Calculated properties

rev-vdW-DF2 predicts that the elementary step N<sub>2</sub>H<sub>4</sub>* → NH<sub>2</sub>NH* + H* on NH-covered Mo(110) with 12.5 preadsorbed NH per nm² (supercell area of 1.12 nm²) (remark: not checked against measurements) has a reaction energy at infinite separation of the adsorbed species of -0.53 eV. r2SCAN+rVV10 predicts that the etch step *WF3 + *F → WF4(g) (the W is an adatom, and takes F from the terrace) on W(110) with 0.9 F/nm² on the terrace (1.13 nm² supercell) (remark: not checked against measurements) has a surface reaction energy before product desorption of 0.32 eV.